First-principles data

Calculations on the reaction Si-CH3 + H2 → Si-H + CH4 of one molecule with one Si-CH3 bond in porous organosilicate glass (SiCOH) with two methyl groups to three Si (modelled as Si27C18O45H54) (at one 1.84 Å bond picked as typical, with the attacked Si bonded to 3 O and 1 C, and the leaving C to 3 H and 1 Si at angles of 111°, 111° and 112° to the bond) with r2SCAN on r2SCAN+rVV10 geometries (remark: not checked against measurements; the glass is a bond-switching model) yield an energy of the molecule beside the bond before it reacts (relative to the free gas and the empty glass) of 0.00 eV.
Calculations on the reaction Si-C + H2 → Si-H + H-C of one molecule with one Si-C bond in a-SiCN:H with 39 at.% H (modeled as Si$_{36}$N$_{22}$C$_{28}$H$_{54}$) (at one 1.89 Å bond picked as typical, with the attacked Si bonded to 1 N and 3 C, and the leaving C to 4 Si at angles of 89°, 104° and 132° to the bond) with r2SCAN on r2SCAN+rVV10 geometries (remark: not checked against measurements; the glass is a bond-switching model) yield an energy of the molecule beside the bond before it reacts (relative to the free gas and the empty glass) of 0.18 eV.
Calculations on the reaction P-O + H2O → P-OH + H-O of one molecule with one P-O bond in BPSG dielectric containing three boron and two phosphorus atoms per 14 silicon atoms (represented by Si$_{28}$B$_{6}$P$_{4}$O$_{75}$) (at one 1.58 Å bond picked for a low product, with the attacked P bonded to 4 O, and the leaving O to 1 P and 1 Si at an angle of 122° to the bond) with PBE0-D3(BJ) on r2SCAN+rVV10 geometries (remark: not checked against measurements; the glass is a bond-switching model) yield an energy of the molecule beside the bond before it reacts (relative to the free gas and the empty glass) of -0.49 eV.
With r2SCAN on r2SCAN+rVV10 geometries, we obtain for the reaction Si-Si + HF → Si-F + H-Si of one molecule with one Si-Si bond in a-SiC:H (42 at.% H, Si$_{40}$C$_{44}$H$_{60}$) (at one 2.48 Å bond picked as typical, with the attacked Si bonded to 3 C and 1 Si, and the leaving Si to 3 C and 1 Si at angles of 99°, 107° and 110° to the bond) (remark: not checked against measurements; the glass is a bond-switching model) an energy of the molecule beside the bond before it reacts (relative to the free gas and the empty glass) of -0.27 eV.
With r2SCAN on r2SCAN+rVV10 geometries, we obtain for the reaction Si-N + H2O → Si-OH + H-N of one molecule with one Si-N bond in amorphous SiOCN with 11 at.% H (Si$_{40}$O$_{40}$N$_{18}$C$_{10}$H$_{14}$ model) (at one 1.73 Å bond picked for a low transition state, with the attacked Si bonded to 2 O, 1 N and 1 C, and the leaving N to 3 Si at angles of 107° and 135° to the bond) (remark: not checked against measurements; the glass is a bond-switching model) an energy of the molecule beside the bond before it reacts (relative to the free gas and the empty glass) of -0.34 eV.
Calculations on the reaction Si-O + H2O → Si-OH + H-O of one molecule with one Si-O bond in amorphous SiO$_{2}$ with one OH group per six Si atoms (Si$_{36}$O$_{75}$H$_{6}$ model) (at one 1.61 Å bond picked as typical, with the attacked Si bonded to 4 O, and the leaving O to 2 Si at an angle of 171° to the bond) with r2SCAN+rVV10 (remark: not checked against measurements; the glass is a bond-switching model) yield an energy of the molecule beside the bond before it reacts (relative to the free gas and the empty glass) of -0.46 eV.
Calculations on the reaction Si-O + H2O → Si-OH + H-O of one molecule with one Si-O bond in organosilicate glass (SiCOH) with CH3/Si = 1 (Si$_{22}$C$_{22}$O$_{33}$H$_{66}$ model) (at one 1.63 Å bond picked as typical, with the attacked Si bonded to 3 O and 1 C, and the leaving O to 2 Si at an angle of 130° to the bond) with r2SCAN on r2SCAN+rVV10 geometries (remark: not checked against measurements; the glass is a bond-switching model) yield an energy of the molecule beside the bond before it reacts (relative to the free gas and the empty glass) of -0.29 eV.
With r2SCAN on r2SCAN+rVV10 geometries, we obtain for the reaction Si-N + H2O → Si-OH + H-N of one molecule with one Si-N bond in hydrogenated amorphous silicon carbonitride (SiCN:H) with 21% H (modelled as Si46N32C26H28) (at one 1.79 Å bond picked for a low transition state and for a low product, with the attacked Si bonded to 1 H and 3 N, and the leaving N to 3 Si at angles of 89° and 120° to the bond) (remark: not checked against measurements; the glass is a bond-switching model; this glass's gap and easiest reactions may be those of defects) an energy of the molecule beside the bond before it reacts (relative to the free gas and the empty glass) of -0.49 eV.